{"compound": "La₃Ga₂Si₂", "space_group": "C2/m, no. 12", "method": "r2SCAN", "elastic constant (C44) [GPa]": 65.6, "elastic constant (C55) [GPa]": 28.2, "elastic constant (C66) [GPa]": 40.2, "elastic constant (C15) [GPa]": 9.7, "elastic constant (C25) [GPa]": 0.1, "elastic constant (C35) [GPa]": 28.2}